I-Cu2WS4 (I-42m) by rVV10 => volume 21.6 Å³ per atom
NbWSSe3 (P3m1), +0.8% biaxial strain in the (0001) plane by BEEF-vdW => density of states within about 0.2 eV of the Fermi level 0.575 states/eV per atom, energy relative to the unstrained cell 1.463 meV/atom, mean in-plane stress, positive in tension 1.479 GPa
ordered Ba2Sb0.5As0.5 (No. 63) by r2SCAN+SOC => formation energy -1.06 eV per atom
Ca3NbN3 (No. 63) by r2SCAN (remark: doubtful) => hole mass (harmonic mean over directions) 0.488 m_e
Mg2CdZnSe2S2 (No. 5) by PBEsol => mean electron effective mass 0.17 electron masses
YZrPb (No. 129) by SevenNet-0 (machine-learned potential) => lowest optical phonon at the zone centre (negative if imaginary) 45.49 cm⁻¹
Sc2Nb2O7 (C2/m) by SOGGA => density of states within about 0.4 eV of the Fermi level 0.277 states/eV per atom
CoMn (Pm-3m) by LDA (VWN) => density of states within about 0.2 eV of the Fermi level 0.995 states/eV per atom, mean Fermi velocity 2.944 10⁵ m/s, spin polarisation near the Fermi level 80.30 %, largest spin moment on one atom 2.666 μB
Ag2CdPbS2Se2 (No. 42) by MS2 => density of states within about 0.2 eV of the Fermi level 0.090 states/eV per atom
ordered Cd0.5Zn0.5Te (No. 160) by PET-MAD-S 1.6 (machine-learned potential) => volume 31.7 Å³ per atom
MgZn3Se2Te2 (No. 8) by GLLB-SC => computed smallest direct gap 1.812 eV
Ru2O2IBr3 (No. 1) by TM (remark: doubtful: it includes the strain energy of another functional's geometry) => formation energy -0.67 eV per atom
InGa2Al3As6 (No. 156), +3% biaxial strain in the (0001) plane by GFN1-xTB (tight binding) => energy relative to the unstrained cell 14.32 meV/atom, mean in-plane stress, positive in tension 3.228 GPa
GaAl3N3As (No. 8), at 6 GPa by SevenNet-0 (machine-learned potential) => volume 13.1 Å³ per atom
HfSnS2Te2 (No. 156) by rVV10 => volume 28.1 Å³ per atom
TaGaAl2 (No. 139) by r2SCAN => formation energy -0.35 eV per atom